According to GW (G0W0 from HSE06), Ga2AlInAs3Sb in Cm (+2% biaxial strain in the (100) plane, other dimensions held) has a calculated bandgap of 0.84 eV.

According to rVV10, Bi3S3O2 in I4/mmm (+1.6% biaxial strain in the (001) plane) has a calculated bandgap of 0.28 eV.